Calculated properties

r²SCAN+rVV10 predicts that a W atom (in Cl4W; bonded to 4 Cl, and to 3 Cu of the surface) of the adsorbed product of the step WCl5 → WCl4* + Cl* on clean Cu(100) (coverage 0.99 × 10¹⁴ cm⁻²) (remark: may be in another magnetic state; the product may have lower forms) has an interatomic distance between bonded W and Cl atoms of 2.39 Å, a shortest adsorbate–surface W–Cu distance of 2.31 Å, a d_max(W–Cu_surf) of 3.09 Å and a height above the topmost non-hydrogen atom of the adsorbate-free surface of 2.0 Å.